DFT results

We ran PET-OMat-S (machine-learned potential) on titanium tin oxide (TiSnO₄) (space group P4̄2₁m) (periodic 2/2 multilayer) and found that its Hill-averaged shear modulus GH is 86.76 GPa, its E_Hill is 225.1 GPa, its Poisson's ratio (Hill) is 0.297, its polycrystalline longitudinal sound velocity is 7.417 km s⁻¹, its vt (polycrystal) is 3.983 km s⁻¹ and its elastic-constant Debye temperature TD is 583.8 K.

We ran HSEsol on a 2D sheet of MoTe₂ (molybdenum(IV) telluride) (2L, parallel orientation, Te eclipsing Te) and found that its calculated Eg (direct) is 1.623 eV.

We ran revPBE on chalcopyrite cadmium germanium diarsenide and found that its calculated Eg is 0.00 eV. Experimentally, CdGeAs2 (I-42d) has a band gap of 0.53 eV (0 K).

We ran PET-OMAD-S (machine-learned potential) on RbSnBr₃ (rubidium tin tribromide) (space group Pm3̄m) and found that its formation energy per atom is -1.28 eV/atom.